Simulation summary

Calculations on one impact of a neutral 6.8 eV Xe atom on adsorbate-free Pt(111) (approach at 45° from perpendicular, extrapolated incoming path passing two first-layer Pt atoms at 1.72 and 1.99 Å, target temperature 0 K) with r2SCAN molecular dynamics (remark: one trajectory, not a mean) yield a maximum penetration depth of Xe below the topmost surface atom (negative if above it) of -1.95 Å, a smallest projectile–Pt internuclear distance during the collision of 2.23 Å and a maximum recoil energy Er,max of Pt slab atoms of 0.96 eV.